Computed values

compound & case & theory & remark & result \\
\hline
β-Si3N4(10-10) with 4.5 NH2 and 4.5 NH per nm² & band of the bend of NH bonded to two Si (mixed with the antisymmetric Si-N stretch of NH bonded to two Si; 6 modes per cell), 1.3 nm² cell & PBEsol & not checked against measurements & infrared intensity per cell for polarization perpendicular to the surface 2.0 km/mol \\
otherwise H-covered Si(110) & band of the rock of SiH2 bonded to C and Si (mixed with the motion of the slab's own bonds; one mode per cell) at the reacting site before the step SiH2CH3* → SiH* + CH4(g) (at two bonded surface atoms (Si-SiH2CH3 and Si-H)), 1.3 nm² cell & rev-vdW-DF2 & not checked against measurements; less sure, as it couples to atoms that were held & infrared intensity per cell for polarization perpendicular to the surface 0.0 km/mol \\
Q³ α-cristobalite SiO₂(101) surface (4.9 SiOH nm⁻²) & band of the rock of CH3 bonded to Si (the lower in wavenumber of 2 such; one mode per cell) at the reacting site after the step O-H* + SiMe2(NMe2)2 → O-SiMe2(NMe2)* + HNMe2, 1.6 nm² cell & rev-vdW-DF2 & not checked against measurements; the product may have lower forms & infrared intensity per cell for polarization perpendicular to the surface 1.2 km/mol \\
(OH + H)/Ge(100)-(2×1) with one pair on every dimer and all pairs oriented alike along the row & band of the Ge-O stretch of O bonded to Ge and Si (mixed with the Si-O stretch of O bonded to Ge and Si; one mode per cell) at the reacting site after the step O-H* + SiMe3(NMe2) → O-SiMe3* + HNMe2, 1.3 nm² cell & rev-vdW-DF2 & not checked against measurements; the product may have lower forms & infrared intensity per cell for polarization perpendicular to the surface 2.2 km/mol \\
clean alpha-Al₂O₃ (0001) & band of the C-H stretch of CH3 bonded to Si (one mode per cell) at the reacting site after the step SiMe3(NMe2) → SiMe3* + NMe2*, 1.4 nm² cell & PBEsol & not checked against measurements; the product may have lower forms; rough, from few k-points & IR intensity per cell summed over both in-plane directions 1.8 km/mol \\
fluorinated wurtzite ZnO(10-10), with 11.9 F per nm² & band of the symmetric Zn-F stretch of F bonded to two Zn (mixed with the skeletal bend at Zn bonded to two F and two O; 4 modes per cell), 1.3 nm² cell & rev-vdW-DF2 & not checked against measurements & infrared intensity per cell for polarization perpendicular to the surface 150 km/mol \\
fluorinated rutile TiO2(110), with 5.2 terminal F and 5.2 bridging F per nm² & band of the skeletal bend at Ti bonded to two F and four O (mixed with the symmetric Ti-F stretch of F bonded to two Ti; motion of the slab's own bonds; 3 modes per cell), 1.1 nm² cell & PBEsol & not checked against measurements; one of several forms of this termination; less sure, as it couples to atoms that were held & infrared intensity per cell for polarization perpendicular to the surface 63 km/mol \\
hydroxylated monoclinic HfO2(-111), with 2.3 terminal OH and 2.3 bridging OH per nm² & band of the bend of OH bonded to two Hf (the 3rd highest in wavenumber of 5 such; one mode per cell) at the reacting site after the step O-H* + HfCl4 → O-HfCl3* + HCl, 1.3 nm² cell & PBEsol & not checked against measurements; the product may have lower forms & infrared intensity per cell for polarization perpendicular to the surface 67 km/mol \\